DFT results

## LaAuZn₃ (space group I4mm, tetragonal)
r2SCAN results
atomic volume: 20 Å³ per atom

## Sc₄Nb₂In₃C₃ (space group C2/c, monoclinic)
r2SCAN results
Drude plasma frequency: 2.95 eV
Fermi velocity vF (rms): 3.39 ×10⁵ m/s
resistivity–mean free path product (ρλ): 21.3 ×10⁻¹⁶ Ω m²
lowest free-carrier plasma energy: 1.29 eV
largest principal plasma frequency: 3.61 eV
resistivity–mean free path product along the best axis: 14.5 ×10⁻¹⁶ Ω m²

## Sr₃LaNi₂O₈ (space group Amm2, orthorhombic)
r2SCAN+U results
G: 77.8 GPa
elastic modulus: 196 GPa
transverse contraction ratio: 0.26
mass per unit volume: 5.98 g/cc
bulk modulus of elasticity: 134 GPa
universal anisotropy index A^U: 0.09

## LaAg₂Zn₉ (space group R-3m, rhombohedral)
r2SCAN results
⟨q_Bader⟩(La): 1.36 e
⟨q_Bader⟩(Ag): -0.18 e
⟨q_Bader⟩(Zn): -0.11 e

## AgGeF₆ (space group P-1, triclinic)
r2SCAN results
me* (DOS): 27 m_e
effective density of states at the conduction band edge at room temperature: 3.6e+21 per cm³
E(next same-spin CB) − E(lowest CB): 3.65 eV
effective mass of holes: 28 m_e
hole DOS mass mdh: 16 m_e
valence-band effective DOS at room temperature: 1.5e+21 per cm³

## TiAlGe (space group Cmcm)
r2SCAN results
PDOS(EF) of titanium 3d orbitals per eV per atom of Ti: 0.81
PDOS(EF) of aluminum 3p orbitals per eV per atom of Al: 0.18
PDOS(EF) of germanium 4s orbitals per eV per atom of Ge: 0.035
PDOS(EF) of germanium 4p orbitals per eV per atom of Ge: 0.071

## Ba₂NiPdN (space group P4/mmm, tetragonal)
r2SCAN results
2p orbital population per N atom (occupied states): 4.4
occupied N 2p band center relative to the Fermi level: -3.71 eV

## CuGaRhO₄ (space group P4₁22, tetragonal)
HSE06 results
calculated band gap Eg: 1.7 eV

## K₆Tl₃Cl₁₄ (space group P3, trigonal)
r2SCAN+rVV10 results
maximum spin moment within an atomic sphere: 0.21 Bohr magnetons

## Y₂InN (space group P6₃/mmc, hexagonal)
r2SCAN results
⟨q_Bader⟩(Y): 1.66 e
⟨q_Bader⟩(In): -1.27 e
⟨q_Bader⟩(N): -2.05 e

## Na₂Li₂IrO₄ (space group C2/m, monoclinic)
HSE06 results
magnitude of the largest Ir magnetic moment within atomic spheres: 0.52 Bohr magnetons

## Sc₂CuAl (space group Amm2, orthorhombic)
r2SCAN results
spectral width of the hyperbolic regime: 0.00 eV
⟨ε2^inter⟩ (800–2500 nm): 38